Calculations on tetragonal BeCd4SeTe4 in I-4m2, no. 119 with PBEsol yield a lowest Γ-point phonon frequency excluding acoustic modes (imaginary reported as negative) of 28.17 cm⁻¹.
With PBEsol, we obtain for hexagonal TlY2CsSe4 in P-6m2, no. 187 (-1% [0001] uniaxial strain) a lowest Γ-point phonon frequency excluding acoustic modes (imaginary reported as negative) of 38.68 cm⁻¹, a one-third of the trace of the high-frequency dielectric tensor of 7.004, a static refractive index n(0) averaged over directions of 2.646 and a refractive index difference ne − no of -0.096.
Calculations on orthorhombic Zn3BeSeTe3 in Pmm2, no. 25 with PET-OMat-S (machine-learned potential) yield a lowest Γ-point phonon frequency excluding acoustic modes (imaginary reported as negative) of 48.09 cm⁻¹.
Calculations on Be2Zn3CdSe2Te4 in C2 (+2% uniaxial strain along [100], other dimensions held) with HSE06 yield a lowest Γ-point phonon frequency excluding acoustic modes (imaginary reported as negative) of 48.97 cm⁻¹.
With PBEsol, we obtain for TiZr2Si2 in P4/mbm a lowest Γ-point phonon frequency excluding acoustic modes (imaginary reported as negative) of 126.1 cm⁻¹, an ab-plane electron-phonon resistivity at room temperature of 44.79 μΩ·cm, a phonon resistivity ρph parallel to c at room temperature of 42.90 μΩ·cm, an electron-phonon coupling strength λ of 0.363 and an electronic MFP λe (T = 300 K) of 3.639 nm.
Calculations on tetragonal Ba3SiO5 in I4/mcm, no. 140 with r2SCAN yield a lowest Γ-point phonon frequency excluding acoustic modes (imaginary reported as negative) of 43.15 cm⁻¹, a one-third of the trace of the high-frequency dielectric tensor of 3.554, a static refractive index n(0) averaged over directions of 1.885 and a refractive index difference ne − no of -0.011.
Calculations on monoclinic ordered LiTe0.5S1.5 in Cc, no. 9 with PBEsol yield a lowest Γ-point phonon frequency excluding acoustic modes (imaginary reported as negative) of 77.25 cm⁻¹, a one-third of the trace of the high-frequency dielectric tensor of 10.30 and a static refractive index n(0) averaged over directions of 3.209.
With PET-OMat-S (machine-learned potential), we obtain for cubic InAuHf in F-43m, no. 216 a lowest Γ-point phonon frequency excluding acoustic modes (imaginary reported as negative) of 133.0 cm⁻¹.
With PBEsol, we obtain for orthorhombic NaLaSrSSe2 in Cmcm, no. 63 a lowest Γ-point phonon frequency excluding acoustic modes (imaginary reported as negative) of 35.45 cm⁻¹, a one-third of the trace of the high-frequency dielectric tensor of 6.243 and a static refractive index n(0) averaged over directions of 2.499.
Calculations on orthorhombic ZnRuLa4 in Cmmm, no. 65 with PBEsol yield a lowest Γ-point phonon frequency excluding acoustic modes (imaginary reported as negative) of -36.32 cm⁻¹.
Calculations on tetragonal AlIr2Sr2Si in P4mm, no. 99 (-4.5% (001) biaxial strain, out-of-plane dimension fixed) with MACE-MPA-0 (machine-learned potential) yield a lowest Γ-point phonon frequency excluding acoustic modes (imaginary reported as negative) of 96.61 cm⁻¹.
Calculations on Nb2TaC3 in Immm with PBEsol yield a lowest Γ-point phonon frequency excluding acoustic modes (imaginary reported as negative) of 138.7 cm⁻¹, an electron-phonon coupling strength λ of 0.723 and an electronic MFP λe (T = 300 K) of 4.633 nm.
With PET-OMat-S (machine-learned potential), we obtain for L12 AgPt3 in Pm-3m, no. 221 (+1.6% [001] uniaxial strain) a lowest Γ-point phonon frequency excluding acoustic modes (imaginary reported as negative) of 107.2 cm⁻¹.
Calculations on ScIn3GaN5 in R3m with r2SCAN yield a lowest Γ-point phonon frequency excluding acoustic modes (imaginary reported as negative) of 51.90 cm⁻¹, an average lattice thermal conductivity at room temperature of 42.42 W/m·K, a κL (⊥ c, 300 K) of 52.10 W/m·K and an average lattice thermal conductivity of the isotopically pure crystal at room temperature of 42.98 W/m·K.
Calculations on monoclinic CdCsAs in C2/m, no. 12 with r2SCAN+D3(BJ) yield a lowest Γ-point phonon frequency excluding acoustic modes (imaginary reported as negative) of 29.32 cm⁻¹.
Calculations on Hg4SSe3 in Cm with Stillinger-Weber (force field) yield a lowest Γ-point phonon frequency excluding acoustic modes (imaginary reported as negative) of 47.09 cm⁻¹.